Within TM, a neutral B interstitial in Hf2Nb2CN3 (P2/m) (32-atom cell) is found to have a density of states within about 0.4 eV of the Fermi level of 0.318 states/eV per atom.